Computed values

As4 Ga4 In1 N1 in R3m, #160 / PBEsol / cell volume per atom 21 A^3/atom
Y3UBi4 in Pm-3m / HSE06 / cell volume per atom 32 A^3/atom
scandium orthoarsenate (ScAsO4) in Cmcm, #63 / r²SCAN / cell volume per atom 13 A^3/atom
Ba3 Hg1 Mg3 N3 Sr3 Zn2 in Pmmm, #47 / PBEsol / cell volume per atom 25 A^3/atom